Computed values

crystal & space group & method & remark & result \\
\hline
cubic YMg(100)/tetragonal CdGeAs$_{2}$(100) stack & - & r²SCAN+rVV10 & this method failed a lab check: work of separation & work of separation 3.11 J/m² \\
tetragonal WSi$_{2}$(001)/monoclinic La$_{2}$SiO$_{5}$(100) stack, fit 2 & - & r²SCAN+rVV10 & - & shortest distance across 1.74 Å; interface dipole 2.85 eV \\
Fm-3m Pt(111) on I4/mmm Na4OI2(001) & - & r²SCAN+rVV10 with HSE06 band edges & this method failed a lab check: a barrier's change between two metals on one substrate & electron barrier 2.20 eV; hole barrier 1.52 eV \\
cubic TmAu(110)/hexagonal WC(11$\bar{2}$0) stack, fit 2 & - & r²SCAN+rVV10 & - & work of separation 3.84 J/m²; shortest distance across 2.29 Å; contact potential -1.26 eV \\
MnRu on amorphous Al2O3 & - & DFT-r2SCAN & a learned potential made the glass & work function of the parted electrode 4.43 eV; unrelaxed work of separation 1.62 J/m² \\
monoclinic Cs$_{2}$Mg$_{3}$H$_{8}$ & No. 12 & DFT-HSE06 & - & calculated least direct gap 4.08 eV; calculated band gap with spin-orbit coupling 3.75 eV \\
orthorhombic MoO$_{3}$(100)/wurtzite-stannite Cu$_{2}$ZnSiS$_{4}$(010) stack & - & r²SCAN+rVV10 & - & work of separation 0.248 J/m²; shortest distance across 2.95 Å; interface dipole 0.998 eV \\
ScAlCO & R-3m & DFT-r2SCAN & - & shear modulus 130 GPa; Young's modulus 316 GPa \\
rhombohedral Ni$_{3}$S$_{2}$(21$\bar{3}$1)/tetragonal Ba$_{4}$As$_{2}$O(101) stack, fit 2 & - & r²SCAN+rVV10 & - & shortest distance across 2.32 Å; interface dipole 3.17 eV \\
Pnma TiSi(110) on P6/mmm YCo5(10-10) & - & r²SCAN+rVV10 & - & work of separation 3.86 J/m²; shortest distance across 2.24 Å; contact potential -0.775 eV \\
tetragonal YB$_{4}$(100)/hexagonal Zr$_{5}$Ge$_{3}$(0001) stack & - & r²SCAN+rVV10 & - & work of separation 4.00 J/m²; shortest distance across 2.43 Å; contact potential 0.817 eV \\
monoclinic Cu$_{6}$Sn$_{5}$(100)/cubic HfO$_{2}$(110) stack & - & r²SCAN+rVV10 & - & shortest distance across 1.91 Å; interface dipole 1.14 eV \\
TiSi$_{2}$(010) (Cmcm)/413 MAX phase AlTi$_{4}$N$_{3}$(0001) stack & - & r²SCAN+rVV10 & - & work of separation 5.13 J/m²; shortest distance across 2.58 Å; contact potential 0.375 eV \\
interface between amorphous Hf$_{0.6}$Tb$_{0.4}$O$_{1.8}$ and 4H-SiC & - & r²SCAN with hybrid band edges & a learned potential made the glass; this method failed a lab check: barrier for electrons; 4f levels left out & electron barrier 0.587 eV \\
CsCl-type HoRh(111)/hexagonal Zn(0001) stack, fit 2 & - & r²SCAN+rVV10 & - & work of separation 2.96 J/m²; shortest distance across 2.49 Å; contact potential -0.300 eV \\
monolayer WS2 on Ca2N & - & r²SCAN+rVV10 with HSE06 band edges & this method failed a lab check: a barrier's change between two contacts, against spectra & electron barrier 0.440 eV; hole barrier 1.63 eV \\